Task: estimate the DFT-PBEsol result for ZnMg4STe2Se2 (P1, no. 1).
Answer: volume 27.1 Å^3/atom

Task: estimate the PET-MAD-S 1.6 (machine-learned potential) result for Ga3AlIn4Zr8 (I4/mmm, no. 139).
Answer: volume 20.4 Å^3/atom

Task: estimate the DFT (r2SCAN) result for Al2BaPo4 (I422, no. 97).
Answer: volume 38.6 Å^3/atom

Q: What does PET-OMat-S (machine-learned potential) give for VZrN2 (P4/mmm, no. 123)?
A: The volume is 10.7 Å^3/atom.